formula	space group	case	functional	remark	result
wurtzite ZnO	P63mc	C on O's site	r2SCAN	this charge state isn't settled	Bader charge of the C atom (defect charge +6) 2.30 e
ordered In0.5Al0.5P	P-4m2	C interstitial	r2SCAN	this charge state isn't settled	Bader charge of the C atom (defect charge 0) -2.15 e